First-principles data

formula; space group; system; functional; result
Pb2ZnSnSe4; P2/m; same cell size and shape as Pb2CdSnSe4; HISS; calculated band gap 0.00 eV
HfPtGa2; Cmcm; -; HSE06; atomic volume 16.6 Å³ per atom
HfZrRu2Sb2; P-4m2; -1.2% uniaxial strain along [110]; HSEsol; atomic volume 20.1 Å³ per atom
BaAgI5Br; P1; -; PET-OMAD-S (machine-learned potential); "Voigt–Reuss–Hill shear modulus 4.15 GPa; E_Hill 10.63 GPa; ν (Hill average) 0.281; aggregate compressional wave velocity VP 1.719 km s⁻¹; polycrystalline transverse sound velocity 0.949 km s⁻¹; Debye temperature from elastic constants 89.72 K"